First-principles data

| Compound | Space group | Method | Density ρ [g/cc] | Energy above the lowest-energy combination of other phases [meV atom⁻¹] | Cohesive energy [eV/atom] | DOS at the Fermi level [per eV per atom] |
|---|---|---|---|---|---|---|
| Ca5Ni6Rh6Ga7 | R-3m | r2SCAN meta-GGA | 7.07 | 43 | 4.33 | 0.51 |